Simulation summary

| crystal | system | theory | remark | initial-state O 1s binding energy relative to the average for oxygen in the defect-free film [eV] | initial-state O 1s core-level binding energy shift relative to the same atom in the defect-free structure [eV] |
|---|---|---|---|---|---|
| low-density amorphous InGaZnO4 (4.75 g/cm³) | O atom (bonded to 1 In, 1 Ga and 1 Zn; 2.58 Å from the defect) at an O vacancy holding one H (charge -1; as H on metal; the missing O was bonded to 1 In, 1 Ga and 1 Zn; nearest metals In at 1.7 Å, Zn at 1.8 Å, Ga at 2.3 Å, In at 3.7 Å and In at 4.2 Å) | r²SCAN | not checked against measurements; a learned potential made the glass; metals trap two of the electrons, and in HSE06 such forms are almost never as stable as charge +1; without the cell's charged background, about 0.2 eV higher per unit of positive charge; with the core hole its sign may differ | -0.01 | 0.22 |
| amorphous In-Ga-Zn oxide (In:Ga:Zn = 1:1:2) | O atom (bonded to 1 In and 2 Ga; 3.03 Å from the defect) at an O vacancy holding two H (charge 0; as two H on metals; the missing O was bonded to 1 In, 1 Ga and 2 Zn; nearest metals In at 1.9 Å, Zn at 2.4 Å, Zn at 2.4 Å, Ga at 2.7 Å and Zn at 3.4 Å) | r²SCAN | not checked against measurements; a learned potential made the glass; includes a lasting rearrangement of the glass; with the core hole its sign may differ | 0.73 | -0.04 |
| a-In–Ga–Zn–O with cation ratio In:Ga:Zn = 1:3:2 | O atom (bonded to 1 In, 2 Ga and 1 Zn; 3.22 Å from the defect) at an O vacancy (charge 0; the missing O was bonded to 3 In and 1 Ga; nearest metals Ga at 1.7 Å, In at 2.2 Å, In at 2.5 Å, In at 2.6 Å and Zn at 3.1 Å) | r²SCAN | not checked against measurements; a learned potential made the glass; with the core hole its sign may differ | 0.37 | 0.30 |